Simulation summary

Task: estimate the r2SCAN result for a (10-11)-oriented surface of SrAlSi (P-6m2).
Answer: surface energy γ 0.74 J/m^2

Task: estimate the r2SCAN result for a (100)-oriented surface of Na₅LiB₆O₁₂ (C2).
Answer: surface energy γ 0.77 J/m^2

Task: estimate the r2SCAN+rVV10 result for a (101)-oriented surface of KBeBAs₂ (I-4m2).
Answer: surface energy γ 0.30 J/m^2

Q: What does r2SCAN give for the (311) surface of NbRhGe (F-43m) (remark: may be polar)?
A: The surface energy γ is 2.48 J/m^2.